Computed values

Compound; Space group; Method; Result
orthorhombic PdAu14Ga; Amm2; DFT (r2SCAN); "nearest neighbours (Au–Au) 2.85 Å; nearest neighbours (Au–Ga) 2.85 Å; nearest neighbours (Pd–Au) 2.86 Å"
cubic La12MgFe6; Im-3; DFT (r2SCAN); "nearest neighbours (Fe–Fe) 2.23 Å; nearest neighbours (La–Fe) 2.87 Å; nearest neighbours (La–Mg) 3.73 Å"
cubic Sc3GeN; Pm-3m; DFT (r2SCAN); "nearest neighbours (Sc–N) 2.17 Å; nearest neighbours (Sc–Ge) 3.07 Å"
orthorhombic SrMgNi; Immm; DFT (r2SCAN); "nearest neighbours (Ni–Ni) 2.23 Å; nearest neighbours (Mg–Ni) 2.72 Å; nearest neighbours (Sr–Ni) 3.09 Å"
hexagonal Nb3InB2; P63/mmc; DFT (r2SCAN); "nearest neighbours (Nb–B) 2.22 Å; nearest neighbours (Nb–In) 3.05 Å"
ScCd3; P63/mmc; DFT (r2SCAN); "nearest neighbours (Cd–Cd) 3.04 Å; nearest neighbours (Sc–Cd) 3.04 Å"
orthorhombic RbCuSe4; P212121; r2SCAN+rVV10; "nearest neighbours (Se–Se) 2.37 Å; nearest neighbours (Cu–Se) 2.38 Å; nearest neighbours (Rb–Se) 3.43 Å"
SrDy2CuO5; Pnma; r2SCAN+U; "nearest neighbours (Cu–O) 1.96 Å; nearest neighbours (Dy–O) 2.26 Å; nearest neighbours (Sr–O) 2.45 Å"
rhombohedral C18H48GeSi4; R3; r2SCAN+rVV10; "nearest neighbours (C–H) 1.09 Å; nearest neighbours (Si–C) 1.88 Å; nearest neighbours (Ge–Si) 2.39 Å"
tetragonal TaPt6Ga; P4/mmm; DFT (r2SCAN); "nearest neighbours (Pt–Pt) 2.76 Å; nearest neighbours (Ta–Pt) 2.76 Å; nearest neighbours (Pt–Ga) 2.79 Å"
monoclinic Cs2ScPu3O12; C2/m; r2SCAN+U; "nearest neighbours (Pu–O) 1.88 Å; nearest neighbours (Sc–O) 2.07 Å; nearest neighbours (Cs–O) 3.33 Å"
tetragonal Ca2Ir3ZnSi4; P-4m2; DFT (r2SCAN); "nearest neighbours (Ir–Si) 2.41 Å; nearest neighbours (Zn–Si) 2.47 Å; nearest neighbours (Ca–Si) 3.11 Å"
monoclinic Tl2In3At5; C2/m; r2SCAN+rVV10; "nearest neighbours (In–At) 3.48 Å; nearest neighbours (Tl–At) 3.52 Å"
orthorhombic Rb8Sb2Po; Immm; r2SCAN+rVV10; "nearest neighbours (Rb–Rb) 3.70 Å; nearest neighbours (Rb–Sb) 3.71 Å; nearest neighbours (Rb–Po) 3.72 Å"
monoclinic Ag2Hg2I3; C2/m; r2SCAN+rVV10; "nearest neighbours (Ag–I) 2.81 Å; nearest neighbours (Hg–Hg) 2.82 Å"
Cs4CdZnSn2; C2/m; DFT (r2SCAN); "nearest neighbours (Zn–Sn) 2.60 Å; nearest neighbours (Cd–Sn) 2.75 Å; nearest neighbours (Cs–Cd) 3.97 Å"